Computed values

r2SCAN gives Mg3Zn8In in P3m1 a plasma frequency of 6.04 eV, a rms Fermi velocity of 9.30 ×10⁵ m/s, a resistivity times mean free path of 13.1 ×10⁻¹⁶ Ω m², a lowest plasma frequency of 5.96 eV, a highest plasma frequency of 6.08 eV and a resistivity times mean free path along best axis of 12.8 ×10⁻¹⁶ Ω m².